DFT results

Q: What does r2SCAN+U give for Fe1 Ge2 Li1 O6 (C2/c) (T = 600 K)?
A: The frequency below which phonons contribute 50% of κL in 100 nm grains is 77 cm^-1 and the frequency below which phonons contribute 90% of κL in 100 nm grains is 205 cm^-1.

Task: estimate the r2SCAN+U result for spiroffite-type Co2Te3O8 (T = 300 K).
Answer: κL along a in a single 100 nm grain 2.1 W m-1 K-1, intragrain lattice thermal conductivity along b for a grain size of 100 nm 1.7 W m-1 K-1 and intragranular κ_lat along the c axis (grain size 100 nm) 2.2 W m-1 K-1

Q: What does HSE06 hybrid DFT give for Cl2 Ni3 O10 Se4 (C2/m)?
A: The optical permittivity ε_opt is 3.57, the index of refraction (n) is 1.89, the linear birefringence is 0.192, the electronic zero-frequency reflectivity R(0) is 0.095 and the electronic dipole polarizability is 30.6 Å³ per formula unit.

Task: estimate the r2SCAN with spin–orbit coupling result for holes in Ag4SiO4 (P42/n) (remark: The undoped crystal's own electrons and holes change the coefficient by 10 μV/K or more up to 10¹⁸ per cm³ at 900 K, and the second set's often at heavier doping and lower temperature too. Those values hang on the gap, and on giving electrons and holes the same relaxation time. r2SCAN usually makes a gap too narrow. HSE06 gives these bands a gap of 1.84 eV).
Answer: peak relaxation-time-normalized power factor at 300 K 8.7 ×10¹⁰ W/(m K² s), peak relaxation-time-normalized power factor at 600 K 20 ×10¹⁰ W/(m K² s) and peak relaxation-time-normalized power factor at 900 K 26 ×10¹⁰ W/(m K² s)